Calculated properties

Compound & System & Functional & Remark & Enthalpy change from the free reactants at 298 K [kJ mol⁻¹] \\
\hline
reactant complex of the gas-phase ligand exchange Ir(CH2CHCHCH2)Cp + AlCl3 → Ir(CH2CHCHCH2)Cl + AlCpCl2 & spin-zero state & r2SCAN-D4//ωB97X-D3(BJ) & not checked against measurements & -125.4 \\
reactant complex of the gas-phase ligand exchange Rh(hfac)(CO)2 + AlCl3 → RhCl(CO)2 + Al(hfac)Cl2 & singlet; hfac: hexafluoroacetylacetonate & ωB97M-V//ωB97X-D3(BJ) & not checked against measurements & -84.9 \\
product complex of the gas-phase abstraction Co(tmeda)Cl2 + OH → Co(CH3N(CH3)CH2CHN(CH3)CH3)Cl2 + H2O & triplet; tmeda: tetramethylethylenediamine & PBE0-D3(BJ)//ωB97X-D3(BJ) & not checked against measurements; spin-contaminated & -155.9 \\
intermediate species in the vapor-phase reaction between Pt(CH$_{3}$)$_{2}$(CO)$_{2}$ and Si$_{2}$H$_{6}$ that yields Pt(SiH$_{3}$)(CH$_{3}$)(CO)$_{2}$ and SiH$_{3}$CH$_{3}$ & 2S+1 = 1, sole reacting bonds present: Pt–C (reactant side), Pt–Si (product side) & PW6B95-D3(BJ)//ωB97X-D3(BJ) & not checked against measurements & -10.1 \\
product complex of the vapor-phase ligand redistribution WH$_{2}$(O)Cl$_{2}$ + AlH$_{3}$ → WH$_{3}$(O)Cl + AlH$_{2}$Cl & spin-zero state & r2SCAN-D4//ωB97X-D3(BJ) (ωB97X-V for some structures) & not checked against measurements & -171.4 \\
association complex formed by TiH$_{3}$Br and BH$_{3}$ in the gas phase before they exchange ligands to yield TiH$_{4}$ and BH$_{2}$Br & spin-zero state & r2SCAN-D4//ωB97X-D3(BJ) & not checked against measurements & -259.9 \\
an intermediate of the gas-phase ligand exchange Sc(N(CH3)2)3 + AlCl3 → Sc(N(CH3)2)2Cl + Al(N(CH3)2)Cl2 & singlet, with both the old and the new bonds & PW6B95-D3(BJ)//ωB97X-D3(BJ) & not checked against measurements & -273.2 \\
product complex of the gas-phase protolysis Mo(N(CH$_{3}$)$_{2}$)4 + HCOOH → Mo(N(CH$_{3}$)$_{2}$)3(HCOO) + HN(CH$_{3}$)$_{2}$ & spin-zero state & PBE0-D3(BJ)//ωB97X-D3(BJ) & not checked against measurements & -89.6 \\